Q: What does r2SCAN+rVV10 give for Cs3Pr2SmSe6 (space group C2/m)?
A: The electron effective mass along b is 0.45 m0, the electron effective mass along [100] is 0.45 m0 and the effective electron mass along c* is 0.61 m0.

Task: estimate the DFT-r2SCAN result for AgCuF₆ (space group R3̄).
Answer: effective mass of conduction electrons within the a–b plane 4.0 m0 and conduction-band effective mass along c 1.6 m0

Q: What does DFT-r2SCAN give for KZnInF₆ (space group P3̄1c)?
A: The effective mass of conduction electrons within the a–b plane is 0.59 m0 and the conduction-band effective mass along c is 0.78 m0.

Q: What does r2SCAN+rVV10 give for C₇H₅NO₅Sr (space group P1̄)?
A: The electron effective mass me* (4° off the b-axis) is 5.5 m0, the me* at 8° from the (100) plane normal is 16 m0 and the electron effective mass along a direction 4° from the reciprocal axis c* is 36 m0.

Q: What does r2SCAN+U give for SrCr(AsO₄)₂ (space group C2/m)?
A: The electron effective mass along [100] is 1.7 m0 and the electron effective mass along b is 3.9 m0.

Q: What does DFT-r2SCAN give for Na₆OSe₂ (space group P3̄m1)?
A: The effective mass of conduction electrons within the a–b plane is 0.26 m0 and the conduction-band effective mass along c is 0.27 m0.

Task: estimate the DFT-r2SCAN result for YSnF₇ (space group P2₁/c).
Answer: electron effective mass along a direction 4° from the reciprocal axis c* 0.76 m0, electron effective mass along b 0.87 m0 and me* (4° from [100]) 0.94 m0

Task: estimate the r2SCAN+U result for Ca3Cr2(SeO3)6 (space group R-3c).
Answer: effective mass of conduction electrons within the a–b plane 7.3 m0 and conduction-band effective mass along c 8.4 m0

Q: What does DFT-r2SCAN give for LiTa₃Rh₄Sb₄ (space group I4̄2m)?
A: The effective mass of conduction electrons within the a–b plane is 0.66 m0 and the conduction-band effective mass along c is 0.34 m0.

Task: estimate the r2SCAN+rVV10 result for Cs₂RbBr₃ (space group Immm).
Answer: electron effective mass along [100] 0.38 m0, electron effective mass along b 0.39 m0 and conduction-band effective mass along c 0.39 m0

Q: What does r2SCAN+rVV10 give for Ra₂PoO (space group P4/nmm)?
A: The effective mass of conduction electrons within the a–b plane is 0.29 m0 and the conduction-band effective mass along c is 0.85 m0.

Q: What does DFT-r2SCAN give for KSbO3 (space group R-3)?
A: The effective mass of conduction electrons within the a–b plane is 0.39 m0 and the conduction-band effective mass along c is 0.73 m0.

Q: What does r2SCAN+U give for Bi₁₂FeO₂₀ (space group I222)?
A: The electron effective mass along b is 20 m0, the conduction-band effective mass along c is 29 m0 and the electron effective mass along [100] is 37 m0.

Task: estimate the DFT-r2SCAN result for K₃CaHAs₂O₈ (space group C2/m).
Answer: electron mass 12° off the [101] direction 0.48 m0 and effective electron mass m*e (⊥ to that direction) 0.51 m0

Q: What does r2SCAN+rVV10 give for Cu₂Al₂Te₃S (space group C2)?
A: The effective electron mass at 16° to the c direction is 0.24 m0, the electron effective mass along b is 0.25 m0 and the me* at 16° from the (100) plane normal is 0.31 m0.

Q: What does DFT-r2SCAN give for Ca₅NpN₅ (space group C2/m)?
A: The electron effective mass along b is 2.9 m0, the effective electron mass at 3° to the c direction is 8.2 m0 and the me* at 3° from the (100) plane normal is 16 m0.

Task: estimate the r2SCAN+rVV10 result for C₁₂H₁₃BN₈ (space group P2₁).
Answer: electron effective mass along b 6.2 m0 and electron effective mass along [100] 12 m0

Task: estimate the DFT-r2SCAN result for Cu3PuSe3 (space group R-3).
Answer: effective mass of conduction electrons within the a–b plane 18 m0 and conduction-band effective mass along c 14 m0

Q: What does DFT-r2SCAN give for Sr3HfTi2O9 (space group P-3m1)?
A: The effective mass of conduction electrons within the a–b plane is 0.77 m0 and the conduction-band effective mass along c is 0.78 m0.

Q: What does r2SCAN+U give for Ba₂MnSi₂O₇Cl (space group P4bm)?
A: The effective mass of conduction electrons within the a–b plane is 1.8 m0.

Task: estimate the DFT-r2SCAN result for Ca2SF2 (space group P-3m1).
Answer: effective mass of conduction electrons within the a–b plane 0.94 m0 and conduction-band effective mass along c 0.49 m0

Q: What does DFT-r2SCAN give for RbNb(AsO₄)₂ (space group C2/m)?
A: The electron effective mass along b is 0.67 m0, the electron effective mass along [100] is 1.0 m0 and the effective electron mass along c* is 49 m0.

Q: What does DFT-r2SCAN give for Pu3NH5 (space group C2/c)?
A: The effective electron mass at 2° to the c direction is 2.7 m0, the electron effective mass along b is 4.7 m0 and the me* at 2° from the (100) plane normal is 11 m0.

Task: estimate the r2SCAN+rVV10 result for BaIrCl₆ (space group C2/c).
Answer: conduction-band effective mass along the bc-plane normal 19 m0 and electron effective mass along b 21 m0